{"compound": "non-crystalline InGaZnO₄ formed by cooling at 270 kelvin per picosecond", "system": "O atom (bonded to 1 In and 2 Zn; 3.54 Å from the defect) at interstitial H (charge -1; as a hydroxyl; nearest metals Zn at 2.5 Å, Ga at 2.6 Å, Zn at 2.6 Å, Ga at 2.8 Å and In at 2.8 Å)", "method": "HSE06 on r²SCAN geometries", "remark": "such values missed their lab check; a learned potential made the glass; it may ionize in a larger cell; metals trap two of the electrons, and in HSE06 such forms are almost never as stable as charge +1", "¹⁷O quadrupolar coupling constant C_Q [MHz]": 5.29}